First-principles data

According to r2SCAN+rVV10, a freestanding (100)-oriented film of rocksalt MgO (Fm-3m, 8 cation layers thick) (2×2 surface unit cell, area 35 Å², H2O adsorbed on both sides, 2 on each) (remark: not checked against measurements) has a mean surface M–(μ_5-O) bond distance of 2.10 Å, an avg. Bader charge of surface O (CN = 5) of -1.65 e, an avg. M–H2O bond length (surface H2O, bound to 1 cation) of 2.21 Å and a mean Bader charge q_B of surface H2O ligands bound to 1 metal centre of -0.05 e.